First-principles data

Task: estimate the HISS result for the Mg–vacancy complex (Mg_Hf–V_O) in monoclinic hafnium(IV) oxide (O site with Hf coordination number 3 and average bond distance 2.08 Å, supercell moment 1 μB for charge -1, 0 μB for charge -2, metastable atomic arrangement for charge -2) (remark: the host also self-traps holes; such values missed their lab check).
Answer: luminescence band width at 0 K for capture of a hole by the defect with charge -2 0.52 eV

Task: estimate the RPBE//rev-vdW-DF2 result for atomic Cl adsorbed on Si-terminated CoSi2(111) precovered with 2.7 Me-amd per nm² (1.49 nm² cell, Me-amd: N,N'-dimethylacetamidinate) (remark: the same calculation in rev-vdW-DF2 missed its lab check on clean surfaces; the layer rearranges into a lower form than its reference; the layer has a lower arrangement that the search missed).
Answer: binding energy to the surface (negative if bound) -3.07 eV

Q: What does DFT-r2SCAN give for the Au–Te complex (Au_Si–Te_Si) in elemental silicon (Si) (most favourable atomic arrangement for each defect charge)?
A: The P_min (q = 0), lowest principal value of the elastic dipole tensor Pij (P > 0 for expansion) is 4.9 eV, the second-largest principal component of the elastic dipole tensor for charge state 0 (positive if the defect expands the lattice) is 11.4 eV and the elastic dipole tensor, max. principal value (q = 0, > 0 for expansion) is 13.5 eV.

Q: What does r2SCAN on HSE06 geometries give for Co on Ti's site in tetragonal SrTiO3 in I4/mcm (charge +1, spin 1, about C1 symmetry, nucleus: Sr with 12 O at 2.66 to 2.87 Å, 3.33 Å from the atom with the most spin, mean of 3 alike) (remark: a lower, rearranged state exists; some of the distortion may be the host's own)?
A: The nuclear quadrupole coupling constant of ⁸⁷Sr is 6.20 MHz and the net spin within the atom's Voronoi cell is 0.002 electrons.

Task: estimate the LAK on r2SCAN geometries result for an O atom (bonded to 3 Ga; 3.43 Å from the defect) at interstitial H (charge -1; as H on metal; nearest metals Ga at 1.5 Å, Ga at 2.5 Å, Ga at 2.8 Å, Ga at 3.2 Å and Ga at 3.4 Å) in non-crystalline Ga2O3 (remark: such values missed their lab check; a learned potential made the glass; usually not the lowest form at this charge).
Answer: ¹⁷O QCC (C_Q) 5.10 MHz

Q: What does optB88-vdW//rev-vdW-DF2 give for SiHBr3* scission to SiHBr2* + Br* on Si-terminated ZrSi2 (021) (axis convention c < a < b) (remark: not checked against measurements)?
A: The reaction energy with each species adsorbed separately is -1.66 eV.

Task: estimate the DFT-r2SCAN result for a Ga atom (bonded to 4 O; 2.72 Å from the defect) at interstitial H (charge +1; as a hydroxyl; nearest metals In at 2.5 Å, Ga at 2.5 Å, Ga at 2.7 Å, Ga at 3.1 Å and Ga at 3.1 Å) in amorphous In-Ga oxide (In:Ga = 1:1) (remark: not checked against measurements; a learned potential made the glass; includes a lasting rearrangement of the glass; without the cell's charged background, about 0.2 eV higher per unit of positive charge; with the core hole its sign may differ).
Answer: Ga 1s binding energy shift without final-state effects, relative to the Ga average in the defect-free film 0.02 eV and ΔEB(Ga 1s, initial state) with respect to the same site in the defect-free cell -0.06 eV

Q: What does r2SCAN+rVV10 on r2SCAN geometries give for cleavage through a sheet of Ge on Ru sites in the (0001) plane of Ru in P63/mmc (3.95 Ge per nm² or 1 per 4 primitive cells of the plane, neutral cell, cut between atomic planes 2.13 Å apart) (remark: not checked against measurements; r2SCAN probably overstates the clean faces' magnetism)?
A: The rigid ΔW_sep per Ge atom (doped minus pure crystal) is -1.74 eV, the σ_max of the rigid traction–separation curve (estimated at the r²SCAN peak position) is 35.8 GPa and the estimated change in peak cohesive stress (σ_max − σ_max,pure)/σ_max,pure at the r2SCAN peak-traction opening is -14.8 %.